Simulation summary

diamond cubic Si [Fd-3m], B on Si's site next to N on Si's site by DFT (r2SCAN) → lowest energy found relative to the nearest-neighbour configuration for defects 3.85 Å apart in charge state 0 0.11 eV, lowest energy found relative to the nearest-neighbour configuration for defects 4.52 Å apart in charge state 0 0.28 eV, lowest energy found relative to the nearest-neighbour configuration for defects 5.45 Å apart in charge state 0 0.37 eV
wurtzite aluminum nitride, S_N–Si_Al by DFT (r2SCAN) → lowest energy found relative to the nearest-neighbour configuration for defects 3.08 Å apart in charge state +2 0.02 eV, lowest energy found relative to the nearest-neighbour configuration for defects 3.64 Å apart in charge state +2 -0.20 eV, lowest energy found relative to the nearest-neighbour configuration for defects 4.37 Å apart in charge state +2 -0.31 eV
cubic Sc2O3 [Ia-3], N on O's site next to Zr on Sc's site by DFT (r2SCAN) → lowest energy found relative to the nearest-neighbour configuration for defects 4.65 Å apart in charge state 0 0.40 eV, lowest energy found relative to the nearest-neighbour configuration for defects 4.8 Å apart in charge state 0 0.38 eV
m-zirconium oxide, F_O–N_O by DFT (r2SCAN) → lowest energy found relative to the nearest-neighbour configuration for defects 4.75 Å apart in charge state 0 0.16 eV, lowest energy found relative to the nearest-neighbour configuration for defects 4.85 Å apart in charge state 0 0.18 eV
zinc-blende cadmium telluride, Cl_Te–v_Cd by DFT (r2SCAN) → lowest energy found relative to the nearest-neighbour configuration for defects 5.44 Å apart in charge state -1 0.45 eV
zinc-blende gallium(III) phosphide, N_P–v_Ga by DFT (r2SCAN) (remark: N_P–v_Ga can rearrange into a lower defect) → lowest energy found relative to the nearest-neighbour configuration for defects 4.52 Å apart in charge state -3 0.54 eV
wurtzite gallium(III) nitride [P63mc], Zn_Ga–v_Ga by DFT (r2SCAN) (remark: Zn_Ga–v_Ga(-4) may not be converged; Zn_Ga–v_Ga can rearrange into a lower defect) → lowest energy found relative to the nearest-neighbour configuration for defects 4.5 Å apart in charge state -4 -0.62 eV
monoclinic HfO2 [P21/c], In on Hf's site next to N on O's site by DFT (r2SCAN) → lowest energy found relative to the nearest-neighbour configuration for defects 3.84 Å apart in charge state -2 -0.06 eV, lowest energy found relative to the nearest-neighbour configuration for defects 4.02 Å apart in charge state -2 -0.03 eV, lowest energy found relative to the nearest-neighbour configuration for defects 4.24 Å apart in charge state -2 -0.06 eV, lowest energy found relative to the nearest-neighbour configuration for defects 4.36 Å apart in charge state -2 -0.07 eV, lowest energy found relative to the nearest-neighbour configuration for defects 4.45 Å apart in charge state -2 -0.04 eV, lowest energy found relative to the nearest-neighbour configuration for defects 4.49 Å apart in charge state -2 0.01 eV
4H-SiC [P63mc], B on Si's site next to a vacancy of C by DFT (r2SCAN) → lowest energy found relative to the nearest-neighbour configuration for defects 3.61 Å apart in charge state -1 1.08 eV
θ-aluminium oxide, Ga_Al–Mg_Al by DFT (r2SCAN) → lowest energy found relative to the nearest-neighbour configuration for defects 4.31 Å apart in charge state -1 -0.01 eV
cubic indium sesquioxide, N_O–Ti_In by DFT (r2SCAN) → lowest energy found relative to the nearest-neighbour configuration for defects 4.78 Å apart in charge state 0 0.16 eV, lowest energy found relative to the nearest-neighbour configuration for defects 4.98 Å apart in charge state 0 0.29 eV
wurtzite zinc(II) oxide [P63mc], S_O–Sn_Zn by DFT (r2SCAN) → lowest energy found relative to the nearest-neighbour configuration for defects 3.23 Å apart in charge state +2 -0.20 eV, lowest energy found relative to the nearest-neighbour configuration for defects 3.79 Å apart in charge state +2 -0.04 eV, lowest energy found relative to the nearest-neighbour configuration for defects 4.57 Å apart in charge state +2 0.00 eV
CuAu-I ordered As2GaIn, C_As–Si_In, ordered alloy by DFT (r2SCAN) (remark: C_As–Si_In(0) can rearrange into a lower defect) → lowest energy found relative to the nearest-neighbour configuration for defects 4.8 Å apart in charge state 0 0.06 eV, lowest energy found relative to the nearest-neighbour configuration for defects 4.91 Å apart in charge state 0 0.06 eV
tetragonal rutile stannic oxide, In_Sn–In_Sn by DFT (r2SCAN) → lowest energy found relative to the nearest-neighbour configuration for defects 4.76 Å apart in charge state -2 -0.15 eV
rutile GeO2 [P42/mnm], As on Ge's site next to a vacancy of O by DFT (r2SCAN) → lowest energy found relative to the nearest-neighbour configuration for defects 3.35 Å apart in charge state +3 -0.26 eV, lowest energy found relative to the nearest-neighbour configuration for defects 3.45 Å apart in charge state +3 -0.14 eV, lowest energy found relative to the nearest-neighbour configuration for defects 3.93 Å apart in charge state +3 -0.37 eV, lowest energy found relative to the nearest-neighbour configuration for defects 4.33 Å apart in charge state +3 -0.12 eV, lowest energy found relative to the nearest-neighbour configuration for defects 4.41 Å apart in charge state +3 -0.32 eV
cubic gallium(III) arsenide, In_Ga–Zn_Ga by DFT (r2SCAN) → lowest energy found relative to the nearest-neighbour configuration for defects 5.67 Å apart in charge state -1 -0.01 eV